Calculations on Al_Ga–Be_Ga in wurtzite GaN (spin magnetic moments of 1 and 0 μB in charge states 0 and -1, respectively) with DD-r2SCAN + one-dimensional multiphonon theory with HSE06 coupling (remark: from an extrapolated curve; other routes probably dominate; such values missed their lab check badly, and real capture can be far faster) yield a direct multiphonon hole capture cross-section at room temperature, charge state -1 of 5.4e-17 cm².
With DD-r2SCAN + one-dimensional multiphonon theory with HSE06 coupling, we obtain for S_O–Va_O in monoclinic HfO2 (3-fold Hf-coordinated O site (mean distance 2.08 Å) and 3-fold Hf-coordinated O site (mean distance 2.08 Å), total magnetic moment 1 μB for q = +1 and 0 μB for q = 0, metastable configuration for q = 0) (remark: other routes probably dominate; depends on where the coupling is taken; such values missed their lab check badly, and real capture can be far faster) an electron capture cross-section σ_n at room temperature via direct multiphonon emission, defect charge q = +1 before capture of 2e-19 cm².
With HSE06 + one-dimensional multiphonon theory, we obtain for Co on Y's site in cubic Y2O3 (space group Ia-3) (on the Y site with 6 O neighbours at a mean 2.28 Å, net spin 6 μB at charge +2 and 5 μB at charge +1, in a metastable form at charge +1) (remark: the same atoms are lower as another defect; the spin is unsure; a lower electronic state was found; the carrier changes its orbital on the way; the host also self-traps holes; from an extrapolated curve; such values missed their lab check badly, and real capture can be far faster) a direct multiphonon hole capture cross-section at room temperature, charge state +1 of 1.6e-19 cm², a direct multiphonon hole capture cross-section at 150 K, charge state +1 of 9.1e-21 cm², a direct multiphonon hole capture cross-section at 450 K, charge state +1 of 6e-19 cm², a C_p (300 K, direct multiphonon capture, defect charge q = +1 before capture) of 1.1e-12 cm³/s and an activation energy of the hole capture cross section near 300 K for charge state +1 of 0.09 eV.
Calculations on P_Si–P_Si in β-Si3N4 (space group P6_3/m, #176) (spin magnetic moments of 0 and 1 μB in charge states +2 and +1, respectively) with DD-r2SCAN + one-dimensional multiphonon theory with HSE06 coupling (remark: one charge is never the lowest (negative U); the pair isn't bound at some charges; such values missed their lab check badly, and real capture can be far faster) yield a direct multiphonon hole capture cross-section at room temperature, charge state +1 of 3.2e-23 cm².
With DD-r2SCAN + one-dimensional multiphonon theory with HSE06 coupling, we obtain for Va_Ti in rutile TiO2 (N↑ − N↓ equivalent to 1 μB at q = -1 and 0 μB at q = -2, higher-lying local minimum at q = -2) (remark: one charge is never the lowest (negative U); depends on the cell's size; the host also self-traps holes; from an extrapolated curve; near or past the s-wave limit, so it only shows fast capture; such values missed their lab check badly, and real capture can be far faster) a direct multiphonon hole capture cross-section at room temperature, charge state -2 of 1.5e-14 cm².
With HSE06 + one-dimensional multiphonon theory, we obtain for Al_Ga–Va_Ga in ZnGaInO4 (space group P2/m, #10) (no cation disorder, net spin moment per supercell 1 μB in charge state 0 and 0 μB in charge state -1) (remark: one charge is never the lowest (negative U); the carrier changes its orbital on the way; from an extrapolated curve; other routes probably dominate; such values missed their lab check badly, and real capture can be far faster) a direct multiphonon hole capture cross-section at room temperature, charge state -1 of 4.1e-15 cm², a direct multiphonon hole capture cross-section at 150 K, charge state -1 of 6.1e-15 cm², a direct multiphonon hole capture cross-section at 450 K, charge state -1 of 3.1e-15 cm², a C_p (300 K, direct multiphonon capture, defect charge q = -1 before capture) of 3.3e-08 cm³/s and an activation energy of the hole capture cross section near 300 K for charge state -1 of -0.02 eV.
With r2SCAN + one-dimensional multiphonon theory with HSE06 coupling, we obtain for As_Al in α-Al2O3 (space group R-3c, #167) (spin magnetic moments of 1 and 0 μB in charge states -1 and -2, respectively) (remark: such values missed their lab check badly, and real capture can be far faster) an electron capture cross-section σ_n at room temperature via direct multiphonon emission, defect charge q = -1 before capture of 3.3e-18 cm².
Calculations on N_O in rock salt MgO (spin magnetic moments of 1 and 2 μB in charge states +2 and +1, respectively) with DD-r2SCAN + one-dimensional multiphonon theory with HSE06 coupling (remark: one charge is never the lowest (negative U); one vibration describes it poorly; such values missed their lab check badly, and real capture can be far faster) yield a direct multiphonon hole capture cross-section at room temperature, charge state +1 of 1.2e-22 cm².
Calculations on H_i in h-BN (spin magnetic moments of 1 and 0 μB in charge states 0 and -1, respectively) with r2SCAN + one-dimensional multiphonon theory with HSE06 coupling (remark: one charge is never the lowest (negative U); such values missed their lab check badly, and real capture can be far faster) yield an electron capture cross-section σ_n at room temperature via direct multiphonon emission, defect charge q = 0 before capture of 9.4e-20 cm².
Calculations on H_i–O_i in bixbyite In2O3 (space group Ia-3, #206) (spin magnetic moments of 1 and 0 μB in charge states 0 and -1, respectively) with HISS + one-dimensional multiphonon theory with HSE06 coupling (remark: one charge is never the lowest (negative U); depends on where the coupling is taken; such values missed their lab check badly, and real capture can be far faster) yield an electron capture cross-section σ_n at room temperature via direct multiphonon emission, defect charge q = 0 before capture of 2.8e-16 cm².
With r2SCAN + one-dimensional multiphonon theory with HSE06 coupling, we obtain for Ag_Ti in antiferrodistortive TiSrO3 (spin magnetic moments of 0 and 1 μB in charge states +1 and 0, respectively) (remark: the same atoms are lower as another defect; one charge is never the lowest (negative U); the carrier changes its orbital on the way; depends on the cell's size; may include a distortion of the host itself; from an extrapolated curve; other routes probably dominate; such values missed their lab check badly, and real capture can be far faster) an electron capture cross-section σ_n at room temperature via direct multiphonon emission, defect charge q = +1 before capture of 5.3e-18 cm².
Calculations on P_C–H_i in 4H-SiC (space group P6_3mc, #186) (at the k site of the C sublattice, magnetization 1 μB (charge state +1) and 0 μB (charge state 0), metastable geometry in charge state +1) with r2SCAN + one-dimensional multiphonon theory with HSE06 coupling (remark: one charge is never the lowest (negative U); other routes probably dominate; such values missed their lab check badly, and real capture can be far faster) yield an electron capture cross-section σ_n at room temperature via direct multiphonon emission, defect charge q = +1 before capture of 8.1e-23 cm².
Calculations on Ir_Ga in 3C-GaP (spin magnetic moments of 0 and 1 μB in charge states +2 and +1, respectively) with HISS + one-dimensional multiphonon theory with HSE06 coupling (remark: such values missed their lab check badly, and real capture can be far faster) yield a direct multiphonon hole capture cross-section at room temperature, charge state +1 of 1.1e-15 cm².
Calculations on Ag on Hf's site in HfZrO4 (space group Pc) (net spin 1 μB at charge -2 and 0 μB at charge -3) with DD-r2SCAN + one-dimensional multiphonon theory with HSE06 coupling (remark: the host also self-traps holes; from an extrapolated curve; other routes probably dominate; depends on where the coupling is taken; such values missed their lab check badly, and real capture can be far faster) yield a direct multiphonon hole capture cross-section at room temperature, charge state -3 of 7e-24 cm².
Calculations on As_Ga–Va_Ga in zinc blende GaAs (space group F-43m, #216) (spin magnetic moments of 1 and 0 μB in charge states 0 and -1, respectively) with DD-r2SCAN + one-dimensional multiphonon theory with HSE06 coupling (remark: from an extrapolated curve; such values missed their lab check badly, and real capture can be far faster) yield a direct multiphonon hole capture cross-section at room temperature, charge state -1 of 1.2e-14 cm².
With HISS + one-dimensional multiphonon theory with HSE06 coupling, we obtain for Tc_Sn in cassiterite (SnO2) (spin magnetic moments of 1 and 2 μB in charge states +2 and +1, respectively) (remark: such values missed their lab check badly, and real capture can be far faster) a direct multiphonon hole capture cross-section at room temperature, charge state +1 of 1.2e-18 cm².
Calculations on Tc_Zr in monoclinic ZrO2 (spin magnetic moments of 1 and 0 μB in charge states -4 and -5, respectively) with DD-r2SCAN + one-dimensional multiphonon theory with HSE06 coupling (remark: one charge is never the lowest (negative U); the repulsion is overstated; such values missed their lab check badly, and real capture can be far faster) yield an electron capture cross-section σ_n at room temperature via direct multiphonon emission, defect charge q = -4 before capture of 2.8e-21 cm².
With HISS + one-dimensional multiphonon theory with HSE06 coupling, we obtain for Bi on Ge's site next to C on Ge's site in diamond-cubic Ge (space group Fd-3m) (net spin 0 μB at charge +1 and 1 μB at charge 0) (remark: from an extrapolated curve; near or past the s-wave limit, so it only shows fast capture; such values missed their lab check badly, and real capture can be far faster) an electron capture cross-section σ_n at room temperature via direct multiphonon emission, defect charge q = +1 before capture of 9.4e-14 cm².
With HSE06 + one-dimensional multiphonon theory, we obtain for F_O–H_i in α-quartz SiO2 (space group P3_221, #154) (spin magnetic moments of 1 and 0 μB in charge states -1 and -2, respectively) (remark: it has rearranged away from the named sites; one charge is never the lowest (negative U); the pair isn't bound at some charges; one vibration describes it poorly; the repulsion is overstated; such values missed their lab check badly, and real capture can be far faster) an electron capture cross-section σ_n at room temperature via direct multiphonon emission, defect charge q = -1 before capture of 3.4e-19 cm², an electron capture cross-section σ_n at 150 K via direct multiphonon emission, defect charge q = -1 before capture of 1.1e-20 cm², an electron capture cross-section σ_n at 450 K via direct multiphonon emission, defect charge q = -1 before capture of 1.7e-18 cm², an electron trapping coefficient at room temperature via direct multiphonon emission, trap charge state -1 prior to capture of 5.7e-12 cm³/s and an apparent activation energy for thermally activated electron capture, from σ_n(T) near 300 K, capture at charge -1 of 0.11 eV.
With DD-r2SCAN + one-dimensional multiphonon theory with HSE06 coupling, we obtain for Cr_Al in cubic AlAs (spin magnetic moments of 2 and 3 μB in charge states +1 and 0, respectively) (remark: may be a broken-symmetry spin state; from an extrapolated curve; such values missed their lab check badly, and real capture can be far faster) a direct multiphonon hole capture cross-section at room temperature, charge state 0 of 5.9e-16 cm².
Calculations on As_Zn in B4 ZnO (spin magnetic moments of 1 and 0 μB in charge states +2 and +1, respectively) with DD-r2SCAN + one-dimensional multiphonon theory with HSE06 coupling (remark: one charge is never the lowest (negative U); one vibration describes it poorly; near or past the s-wave limit, so it only shows fast capture; such values missed their lab check badly, and real capture can be far faster) yield an electron capture cross-section σ_n at room temperature via direct multiphonon emission, defect charge q = +2 before capture of 2.4e-12 cm².
Calculations on Zn on Al's site next to interstitial H in wurtzite AlN (space group P63mc) (net spin 1 μB at charge -1 and 0 μB at charge -2) with HISS + one-dimensional multiphonon theory with HSE06 coupling (remark: one charge is never the lowest (negative U); the pair isn't bound at some charges; from an extrapolated curve; other routes probably dominate; such values missed their lab check badly, and real capture can be far faster) yield a direct multiphonon hole capture cross-section at room temperature, charge state -2 of 1.2e-20 cm².
Calculations on Ge_Si–C_i in diamond cubic Si (spin magnetic moments of 1 and 0 μB in charge states +1 and 0, respectively) with HSE06 + one-dimensional multiphonon theory (remark: other routes probably dominate; such values missed their lab check badly, and real capture can be far faster) yield an electron capture cross-section σ_n at room temperature via direct multiphonon emission, defect charge q = +1 before capture of 1.3e-23 cm², an electron capture cross-section σ_n at 450 K via direct multiphonon emission, defect charge q = +1 before capture of 4.2e-22 cm², an electron trapping coefficient at room temperature via direct multiphonon emission, trap charge state +1 prior to capture of 2.6e-16 cm³/s, an apparent activation energy for thermally activated electron capture, from σ_n(T) near 300 K, capture at charge +1 of 0.20 eV, a direct multiphonon hole capture cross-section at room temperature, charge state 0 of 6.9e-16 cm² and a direct multiphonon hole capture cross-section at 150 K, charge state 0 of 4.2e-16 cm².
With DD-r2SCAN + one-dimensional multiphonon theory with HSE06 coupling, we obtain for O_Sb in zinc blende GaSb (spin magnetic moments of 0 and 1 μB in charge states +1 and 0, respectively) (remark: one charge is never the lowest (negative U); such values missed their lab check badly, and real capture can be far faster) an electron capture cross-section σ_n at room temperature via direct multiphonon emission, defect charge q = +1 before capture of 7.3e-14 cm².
Calculations on O_N in sinoite (Si2N2O) (spin magnetic moments of 0 and 1 μB in charge states +1 and 0, respectively) with HSE06 + one-dimensional multiphonon theory (remark: one charge is never the lowest (negative U); one vibration describes it poorly; from an extrapolated curve; other routes probably dominate; such values missed their lab check badly, and real capture can be far faster) yield an electron capture cross-section σ_n at room temperature via direct multiphonon emission, defect charge q = +1 before capture of 8.1e-18 cm², an electron capture cross-section σ_n at 150 K via direct multiphonon emission, defect charge q = +1 before capture of 2.7e-20 cm², an electron capture cross-section σ_n at 450 K via direct multiphonon emission, defect charge q = +1 before capture of 1.4e-16 cm², an electron trapping coefficient at room temperature via direct multiphonon emission, trap charge state +1 prior to capture of 1.4e-10 cm³/s and an apparent activation energy for thermally activated electron capture, from σ_n(T) near 300 K, capture at charge +1 of 0.20 eV.
With HISS + one-dimensional multiphonon theory with HSE06 coupling, we obtain for N_O in hexagonal La2O3 (spin magnetic moments of 1 and 0 μB in charge states +2 and +1, respectively) (remark: one charge is never the lowest (negative U); other routes probably dominate; depends on where the coupling is taken; such values missed their lab check badly, and real capture can be far faster) an electron capture cross-section σ_n at room temperature via direct multiphonon emission, defect charge q = +2 before capture of 9.1e-23 cm².